First-principles data

MACE-MPA-0+D3(BJ) (machine-learned potential) run on ScSeCl (space group Pmmn, #59) finished: modulus of rigidity (Hill average) = 21.35 GPa, Young's modulus (Voigt–Reuss–Hill average) = 53.72 GPa, Poisson's ratio (Hill) = 0.258
PET-OMat-S (machine-learned potential) run on V₈N (space group P4₂/mnm, #136) finished: incompressibility = 192 GPa